Calculated properties

Within rev-vdW-DF2, O–O bond cleavage (O2* → 2 O*) on Ir(111) at a Cp precoverage of 1.9 per nm² (1.61 nm² surface supercell) (remark: this method missed its lab check on clean surfaces' barriers; the layer has a lower arrangement that the search missed; any barrier to entering the layer is left out) is found to have an energy of the transition state relative to the gas-phase reactant of -1.63 eV. Within RPBE//rev-vdW-DF2, N2H4* dissociation to 2 NH2* on Mo(321) pre-covered with 6.3 Br atoms/nm² (1.11 nm² surface supercell) (remark: any barrier to entering the layer is left out) is found to have an energy of the transition state relative to the gas-phase reactant of 0.09 eV. Within r2SCAN+rVV10//rev-vdW-DF2, the reaction NiCp(NO)* → Ni(cyclo[CCHCHCHCH])(NO)* + H* on Ni/Si-terminated NiSi(111) precovered with 5.2 CH3 per nm² (1.16 nm² surface supercell) (remark: the same calculation in rev-vdW-DF2 missed its lab check on clean surfaces' barriers; the barrier may be too high, as the path starts above the reactants' lowest state; the layer rearranges into a higher form than its reference, and a lower one may exist) is found to have an energy of the transition state relative to the gas-phase reactant of 0.67 eV and an energy of the transition state less that on the clean surface, both relative to the gas of 2.26 eV. the reaction Co(CH2CHCH2)(CO)3* → Co(CO)3* + CH2CHCH2* on Co/Si-terminated CoSi(100) precovered with 15.4 H per nm² (1.56 nm² cell) was studied in rev-vdW-DF2 (remark: this method missed its lab check on clean surfaces' barriers; DFT didn't follow the whole path), where its energy of the transition state relative to the gas-phase reactant equals -0.08 eV and its energy of the transition state less that on the clean surface, both relative to the gas equals 0.75 eV.